DFT results

We ran r2SCAN+rVV10 on neutral antisite Ta on the Mn sublattice (Ta(Mn)) (6-fold site) in Mn2InTaO6 (R3, No. 146) (40-atom supercell) (remark: doubtful: the moment doesn't fit the electron count, so bands are partly filled on this k-mesh) and found that its calculated maximum bandgap in the neighbourhood of the Fermi energy is 0.825 eV and its calculated electronic gap between occupied and empty levels is 0.000 eV.

We ran DFT (r2SCAN) on CdPtGe (Pnma) and found that its formation energy from the elements is -0.33 eV atom⁻¹.

When a B-for-C substitution (B(C)) (site 4 of 4) in Hf3Ta4C7 (R-3m, No. 166) (4.76% B doping) is calculated with r2SCAN+SOC, the electronic DOS in a window of about ±0.4 eV centered on the Fermi energy is 0.232 states/eV per atom.

When a Zr-for-Ti substitution (Zr(Ti)) in TiVO3 (R-3, No. 148) (on 1 of 8 sublattice sites) is calculated with LC-ωPBE, the calculated maximum bandgap in the neighbourhood of the Fermi energy is 7.502 eV, the calculated electronic gap between occupied and empty levels is 7.502 eV, the total spin magnetic moment of the cell is 0.000 μ_B and the largest on-site spin moment is 2.363 μ_B.

When the (110) surface of RuCo2Al (Fm-3m) (4.1 Å film) is calculated with DFT-PBEsol, the surface energy is 2.31 J/m^2.

When the (101) surface of Ta5Mo4Pt (P4/mmm) (9.5 Å film) is calculated with hybrid DFT (HSE06), the calculated E_g is 0.00 eV.

When an Ag-for-Ni substitution (Ag(Ni)) in RuPt2NiAl4 (I4/mmm, No. 139) (on 1 of 4 sublattice sites) is calculated with DFT (r2SCAN), the unit-cell edge length a is 5.803 Å, the lattice parameter c is 6.498 Å, the average distance from the dopant site to its 14 nearest neighbors is 2.850 Å and the ΔV_atom/V_atom is 1.572 %.

When a neutral O vacancy (V(O)) in CuCrO2 (Cmcm, No. 63) (32-atom supercell) is calculated with DFT-PBEsol, the total spin magnetic moment of the cell is 0.000 μ_B and the largest on-site spin moment is 2.394 μ_B.

We ran HSE12s on the (001) surface plane of Ti5Ru6Al (Immm, No. 71) (12.9 Å thick film) and found that its work function φ is 4.49 eV.

When a Cr-for-Fe substitution (Cr(Fe)) (next to 2 Co, 4 Fe, 2 Ni and 4 Pt) in Fe6Co3Pt4Ni3 (Cmmm, No. 65) (on 1 of 12 sublattice sites) is calculated with HSEsol, the electronic DOS in a window of about ±0.4 eV centered on the Fermi energy is 0.282 states/eV per atom, the DOS spin polarization near E_F is -29.65 %, the total spin magnetic moment of the cell is 59.55 μ_B and the largest on-site spin moment is 3.483 μ_B.

When a neutral Si vacancy (site 2 of 4) in Ge3Si7 (I-4m2) (50-atom cell) is calculated with GFN1-xTB (tight binding), the calculated electronic gap between occupied and empty levels is 0.000 eV.

We ran DFT-PBEsol on the (11-20) surface plane of IrCo4Ni3 (P3m1, No. 156) (3.8 Å thick film) and found that its work function φ is 4.63 eV.

When SrBi2ZrO6 (R3, No. 146) is calculated with r2SCAN0, the calculated maximum bandgap in the neighbourhood of the Fermi energy is 5.373 eV and the calculated electronic gap between occupied and empty levels is 5.373 eV.

We ran SOGGA on VTaO4 (I-4m2) and found that its electronic DOS in a window of about ±0.4 eV centered on the Fermi energy is 0.477 states/eV per atom, its DOS spin polarization near E_F is 91.65 % and its largest on-site spin moment is 1.783 μ_B.

When the (110) surface plane of chalcopyrite-ordered GaAs0.5Sb0.5 (8.4 Å thick film) is calculated with DFT (r2SCAN), the surface energy is 0.62 J/m^2.

When the (110) surface plane of Ta5Mo4Ni (P4/mmm, No. 123) (9.0 Å thick film) is calculated with HSE12s, the calculated E_g is 0.00 eV.